Calculated properties

- Ti4NiRh (space group P4/mmm, tetragonal), -3% (001) biaxial strain, out-of-plane dimension fixed: PBEsol (remark: doubtful: the average over energy may be far from the value at the Fermi level itself, and can even change the other way) electronic density of states near the Fermi level (within about 0.2 eV) 0.628 states/eV per atom
- WMo5N3 (space group P3m1): HSE06 electronic density of states near the Fermi level (within about 0.2 eV) 0.385 states/eV per atom
- Rh3Au (space group Pm-3m, cubic): LDA electronic density of states near the Fermi level (within about 0.2 eV) 1.999 states/eV per atom, Fermi velocity averaged over the Fermi surface 2.844 10⁵ m/s
- Ba3SrMg4 (space group P4/mmm, tetragonal), uniaxially strained by +3% along [001], zero transverse strain: r²SCAN electronic density of states near the Fermi level (within about 0.2 eV) 0.859 states/eV per atom, uniaxial stress (+ tensile, − compressive) 0.582 GPa
- Ta6PdGa (space group Pm-3, cubic): PBEsol electronic density of states near the Fermi level (within about 0.2 eV) 1.432 states/eV per atom
- RbSnTe2 (space group I4/mcm, tetragonal): HLE17 electronic density of states near the Fermi level (within about 0.2 eV) 0.396 states/eV per atom
- Sc3RuIr2In3 (space group P-62m): r²SCAN (remark: doubtful) electronic density of states near the Fermi level (within about 0.2 eV) 0.795 states/eV per atom
- Ca2LiPt4Ge3 (space group P-4m2, tetragonal): MS-B86bl electronic density of states near the Fermi level (within about 0.2 eV) 0.509 states/eV per atom
- Al5Sn3 (space group P4/mmm): TM electronic density of states near the Fermi level (within about 0.2 eV) 0.436 states/eV per atom
- MnNiGe4 (space group P4/mmm, tetragonal): BEEF-vdW electronic density of states near the Fermi level (within about 0.2 eV) 0.550 states/eV per atom, spin polarisation in the vicinity of the Fermi level -16.18 %, maximum site-projected spin moment 2.951 Bohr magnetons
- Ba4Mg3Cd (space group P4/mmm, tetragonal): rMS-RPBEl electronic density of states near the Fermi level (within about 0.2 eV) 0.830 states/eV per atom
- ZrTiCo2 (space group Fm-3m, cubic), biaxial ε_∥ = -2.4%, (111) plane: r2SCAN+SOC electronic density of states near the Fermi level (within about 0.2 eV) 0.591 states/eV per atom, maximum site-projected spin moment 1.393 Bohr magnetons, largest magnitude of the atomic orbital moment μ_L 0.043 Bohr magnetons
- VMnFeIn (space group F-43m): WC (remark: doubtful) electronic density of states near the Fermi level (within about 0.2 eV) 0.719 states/eV per atom, Fermi velocity averaged over the Fermi surface 1.782 10⁵ m/s, spin polarisation in the vicinity of the Fermi level -82.96 %, maximum site-projected spin moment 1.057 Bohr magnetons
- LaAu4In3 (space group P4/mmm, tetragonal): r2SCAN+rVV10 electronic density of states near the Fermi level (within about 0.2 eV) 0.463 states/eV per atom
- L12 TiAl3 (space group Pm-3m, cubic): WC electronic density of states near the Fermi level (within about 0.2 eV) 0.589 states/eV per atom, Fermi velocity averaged over the Fermi surface 5.232 10⁵ m/s
- Sc5RhAu4 (space group P4/mmm, tetragonal): PBEsol electronic density of states near the Fermi level (within about 0.2 eV) 0.734 states/eV per atom
- MgCuSb (space group P63/mmc, hexagonal): PBEsol electronic density of states near the Fermi level (within about 0.2 eV) 0.158 states/eV per atom
- PtCu5 (space group Cmmm), at 5 GPa: AM05 electronic density of states near the Fermi level (within about 0.2 eV) 0.299 states/eV per atom
- La2HfRh4Si3 (space group P-4m2, tetragonal): PBEsol electronic density of states near the Fermi level (within about 0.2 eV) 0.490 states/eV per atom
- AgSbTe2 (space group Cmmm, orthorhombic): LDA electronic density of states near the Fermi level (within about 0.2 eV) 0.421 states/eV per atom, Fermi velocity averaged over the Fermi surface 8.013 10⁵ m/s
- CdMoF6 (space group R-3), on the lattice of ZnMoF6: LDA electronic density of states near the Fermi level (within about 0.2 eV) 0.875 states/eV per atom, spin polarisation in the vicinity of the Fermi level 100 %, maximum site-projected spin moment 1.580 Bohr magnetons
- Zr2AuIn3 (space group R-3m, rhombohedral), in the Zr2AuAl3 lattice: HSE12 electronic density of states near the Fermi level (within about 0.2 eV) 0.252 states/eV per atom
- La2Cu2Au3 (space group C2/m, monoclinic), under 2 GPa: r²SCAN electronic density of states near the Fermi level (within about 0.2 eV) 0.559 states/eV per atom
- InPbSb (space group R3m), on the lattice of InSnSb: r²SCAN electronic density of states near the Fermi level (within about 0.2 eV) 0.415 states/eV per atom
- In2AsAl2P5 (space group I-4m2): HSE06 electronic density of states near the Fermi level (within about 0.2 eV) 0.077 states/eV per atom
- Zn7Al (space group Fm-3m, cubic): PBEsol electronic density of states near the Fermi level (within about 0.2 eV) 0.277 states/eV per atom, modulus of rigidity (Hill average) 30.47 GPa, E_Hill 81.86 GPa, single-crystal elastic constant C11 151.6 GPa, single-crystal elastic constant C12 54.94 GPa, single-crystal elastic constant C44 22.17 GPa
- Ba2AuAg3Pb4 (space group P-4m2, tetragonal): BEEF-vdW electronic density of states near the Fermi level (within about 0.2 eV) 0.542 states/eV per atom
- KCaSn2O6 (space group Cmmm, orthorhombic), in the KCaNb2O6 lattice: LDA electronic density of states near the Fermi level (within about 0.2 eV) 0.646 states/eV per atom
- Ir4CuPt3 (space group Fmm2, orthorhombic): LDA electronic density of states near the Fermi level (within about 0.2 eV) 1.274 states/eV per atom
- YCo2P2 (space group I4/mmm, tetragonal): HSE06 electronic density of states near the Fermi level (within about 0.2 eV) 0.218 states/eV per atom, spin polarisation in the vicinity of the Fermi level 11.18 %, maximum site-projected spin moment 1.008 Bohr magnetons
- Co2CuIn4 (space group C2/m): HSE12s electronic density of states near the Fermi level (within about 0.2 eV) 0.335 states/eV per atom, spin polarisation in the vicinity of the Fermi level -15.39 %, maximum site-projected spin moment 1.954 Bohr magnetons
- Ru7Rh2Ni (space group P3m1, trigonal), biaxial ε_∥ = -4.5%, (0001) plane: PBEsol electronic density of states near the Fermi level (within about 0.2 eV) 0.969 states/eV per atom, energy difference ΔE with respect to the unstrained lattice 130.2 meV atom⁻¹, average in-plane stress (tensile positive) -39.00 GPa